When Nb₄SiC₃ MAX phase is calculated with r²SCAN, the magnetization M is 0.0 Bohr magnetons per atom. We ran r²SCAN on Zr27VTe26 (space group P-6m2) and found that its magnetization M is 0.1 Bohr magnetons per atom. We ran r2SCAN+rVV10 on Cu2 Ge1 Se3 Te1 Zn1 (space group No. 8) and found that its magnetization M is 0.0 Bohr magnetons per atom. When YBi12Sc11O48 (space group C2) is calculated with r2SCANh, the magnetization M is 0.0 Bohr magnetons per atom. When C1 S14 (space group No. 166) is calculated with r2SCAN+rVV10, the magnetization M is 0.0 Bohr magnetons per atom. We ran r2SCAN+rVV10 on K1 Li1 S1 (space group No. 129) and found that its magnetization M is 0.0 Bohr magnetons per atom. When chalcopyrite MgSnSb₂ is calculated with r²SCAN, the magnetization M is 0.0 Bohr magnetons per atom. We ran r²SCAN on Ca2 Fe7 O11 (space group No. 12) and found that its magnetization M is 0.0 Bohr magnetons per atom. We ran r²SCAN on Co3 Pb5 Si1 (space group No. 12) and found that its magnetization M is 0.2 Bohr magnetons per atom. When Bi2 O1 Sr3 (space group No. 55) is calculated with r2SCAN+rVV10, the magnetization M is 0.0 Bohr magnetons per atom. We ran r2SCAN+rVV10 on Ca35 N12 Nb1 Te18 (space group No. 1) (remark: the magnetic order is undecided) and found that its magnetization M is 0.0 Bohr magnetons per atom. We ran r²SCAN on Ni1 Te2 Tm6 (space group No. 189) (remark: 4f moments left out; the magnetic order is undecided) and found that its magnetization M is 0.2 Bohr magnetons per atom.